Within PET-OMat-S (machine-learned potential), CaMg3H4N4 in P2 is found to have a Voigt–Reuss–Hill shear modulus of 34.85 GPa, a Hill-averaged Young's modulus of 90.03 GPa, a highest zone-center phonon frequency of the computed cell of 3165 cm^-1, a VRH Poisson's ratio of 0.292, a longitudinal sound velocity v_l (polycrystalline) of 7.304 km/s and a polycrystalline shear wave velocity of 3.961 km/s.
CdInPSe in R3m was studied in WC (remark: doubtful: it includes the strain energy of another functional's geometry), where its E_form equals -0.37 eV atom⁻¹.